DFT results

| formula | space group | case | expt. | theory | result |
|---|---|---|---|---|---|
| monoclinic Gd1 O9 V3 | C2/c | - | - | r2SCAN+rVV10 | G 13 GPa; Young's modulus E 33 GPa |
| orthorhombic Cr1 Ga5 Rh6 | Cmmm | - | - | r²SCAN | V/N 14 Å³ per atom |
| Sb2O3 | Fd-3m | no spin | Sb4O6 (senarmontite, Fd-3m): formation enthalpy -344.3 kcal/mol (298 K) | r²SCAN | formation energy from the elements -1.4 eV per atom |
| monoclinic Ba1 Se2 | C2/c | - | density 4.94 g/cm³ (ThC2 type, X-ray diffraction) | r2SCAN+rVV10 | crystal density 4.96 g/cm3; formation energy with respect to competing phases 11 meV per atom; cohesive energy of the solid 4.18 eV per atom |
| Zr4InN2 | Cmcm | interstitial Be | - | r²SCAN | interstitial beryllium binding energy -2.56 eV; relaxation volume Ω_rel of an interstitial beryllium atom 9.0 Å^3; change in total magnetization of the cell upon insertion of one Be atom 0.00 Bohr magnetons |
| AgC6F5 | P-1 | - | - | r2SCAN+rVV10 | magnetization M 0.0 μB per atom |
| triclinic Mg7 O16 Re1 | P1 | - | - | HSE | theoretical bandgap 0.7 eV |
| monoclinic Al1 Li1 Ni3 O5 (151) surface | C2/m | - | - | r2SCAN+U | surface energy 1.1 J/m^2 |